{"formula": "BaAg(001) surface", "sg": "Pnma", "xc": "r2SCAN", "WF [eV]": 2.30}
{"formula": "CsCu₄Se₃(001) surface", "sg": "P4/mmm", "xc": "PBE", "WF [eV]": 1.53}
{"formula": "CaAu(010) surface", "sg": "Cmcm", "xc": "PBE", "WF [eV]": 2.66}
{"formula": "Zr₃Mo₂Ga₄(101̄0) surface", "sg": "P6₃/mcm", "xc": "r2SCAN", "WF [eV]": 4.79}
{"formula": "TbNiGe", "sg": "Pnma", "case": "(101) surface, no spin", "xc": "r2SCAN", "WF [eV]": 2.97}
{"formula": "PtBe(001) surface", "sg": "Cmcm", "xc": "PBE", "WF [eV]": 5.07}
{"formula": "L12 Pd₃Pb(211) surface", "xc": "r2SCAN", "WF [eV]": 4.38}
{"formula": "AlB2-type zirconium boride(101̄1) surface", "xc": "PBE", "WF [eV]": 4.08, "experimental value": "ZrB2 (P6/mmm): work function = 3.67 eV (extrapolated to 0 K; increases linearly with temperature, thermionic emission)"}
{"formula": "Zr2CuSb3", "sg": "P-4m2", "case": "(001) surface", "xc": "r2SCAN+rVV10", "WF [eV]": 4.71}
{"formula": "PrTiGe(001) surface", "sg": "P4/nmm", "xc": "r2SCAN", "WF [eV]": 2.53}
{"formula": "BaZnSi", "sg": "P63/mmc", "case": "(0001) surface", "xc": "PBE", "WF [eV]": 1.41}
{"formula": "LiMgHf₂Si₂(111) surface", "sg": "P4̄m2", "xc": "PBE", "WF [eV]": 4.18}
{"formula": "ordered Ba₀.₂₅Ca₀.₇₅Au(110) surface", "sg": "P4/mmm", "xc": "PBE", "WF [eV]": 2.70}
{"formula": "NaCl-type yttrium(III) phosphide(100) surface", "xc": "r2SCAN+rVV10", "WF [eV]": 4.11}
{"formula": "BaPd2As2", "sg": "I4/mmm", "case": "(112) surface", "xc": "r2SCAN", "WF [eV]": 3.72}
{"formula": "BaPtCd₂(010) surface", "sg": "Cmcm", "xc": "PBE", "WF [eV]": 2.32}
{"formula": "BaPtCd(001) surface", "sg": "P4/nmm", "xc": "r2SCAN", "WF [eV]": 1.83}
{"formula": "TiRe4OsN2", "sg": "R-3m", "case": "(0001) surface", "xc": "r2SCAN", "WF [eV]": 3.97}
{"formula": "Th₃Ga₄(111) surface", "sg": "P4̄m2", "xc": "PBE", "WF [eV]": 3.72}
{"formula": "CaAu₂Si₂(103) surface", "sg": "I4/mmm", "xc": "r2SCAN", "WF [eV]": 4.22}
{"formula": "YScAu₂(110) surface", "sg": "Fm3̄m", "xc": "r2SCAN+rVV10", "WF [eV]": 3.52}
{"formula": "LaNiSb(101̄2) surface", "sg": "P6₃/mmc", "case": "spin-unpolarized", "xc": "r2SCAN+rVV10", "WF [eV]": 3.15}
{"formula": "RbPd₂P₂(001) surface", "sg": "P4/mmm", "xc": "r2SCAN", "WF [eV]": 1.70}
{"formula": "OsAl12", "sg": "Im-3", "case": "(310) surface", "xc": "r2SCAN", "WF [eV]": 4.27}
{"formula": "Pt₂CuGa(100) surface", "sg": "P4/mmm", "xc": "r2SCAN", "WF [eV]": 4.70}
{"formula": "LaNi(211) surface", "sg": "Pm3̄m", "case": "spin-unpolarized", "xc": "r2SCAN", "WF [eV]": 2.74}
{"formula": "La₂OsSiAs(001) surface", "sg": "C2/m", "xc": "r2SCAN", "WF [eV]": 2.16}
{"formula": "Ti2Rh", "sg": "I4/mmm", "case": "(103) surface", "xc": "PBE", "WF [eV]": 4.28}
{"formula": "LiSr₂Pt(210) surface", "sg": "Fm3̄m", "xc": "r2SCAN", "WF [eV]": 2.68}
{"formula": "CsPd3Te2", "sg": "R-3m", "case": "(0001) surface", "xc": "r2SCAN+rVV10", "WF [eV]": 3.08}
{"formula": "Ce₂ReN₃(101) surface", "sg": "Immm", "xc": "r2SCAN+rVV10", "WF [eV]": 2.48}
{"formula": "TbOs₂Si₂(001) surface", "sg": "I4/mmm", "xc": "r2SCAN", "WF [eV]": 2.49}